Ta<sub>2</sub>WMo<sub>6</sub>, thin (100)-oriented layer, about 12 Å thick (on the ordered crystal's own axes) | HSE06 | theoretical energy band gap: 0.00 eV
NbWSSe<sub>3</sub> [Pmn2<sub>1</sub>, orthorhombic] | r2SCAN | theoretical energy band gap: 0.00 eV